compound; symmetry; system; method; distance of the deepest charge transition level from the closer band edge [eV]
hexagonal tripotassium phosphide; P6₃/mmc; vacant phosphorus site (Va_{P}); r2SCAN+rVV10, against HSE06's band edges; 0.32